Calculated properties

Hg3Te2Se (C2) by r²SCANh -> calculated band gap E_g 1.50 eV
CsBa2W2ReO12 (P2/c) by hybrid DFT (HSE06) -> calculated band gap E_g 4.81 eV
Sn2SiS4 (I-42d) by r²SCAN+rVV10 -> net magnetic moment μ 0.00 μ_B/atom
BiAuO2 (Pnma) by DFT (r2SCAN) -> bulk modulus 63 GPa